Computed values

formula & space group & theory & density of states within about 0.2 eV of the Fermi level [states/eV per atom] \\
\hline
orthorhombic VTaP$_2$ & Pmc2$_1$ & N12 & 0.369 \\